α-Bi$_2$Te$_3$, phosphorus at the bismuth position by r²SCAN+rVV10 → distance from the P atom to its nearest neighbour, Te (charge 0) 2.59 Å, displacement of the P atom from the lattice site (charge 0) 0.29 Å